Calculated properties

formula	space group	system	method	offset ΔQ of the potential energy curve minima for charge states +1 and 0 [amu^½ Å]	largest atom displacement on changing charge state, +1/0 [Å]
cubic C	Fd-3m, cubic	substitutional W (W_{C}), total magnetic moment 1 μB for q = +1 and 2 μB for q = 0	HISS	0.33	0.02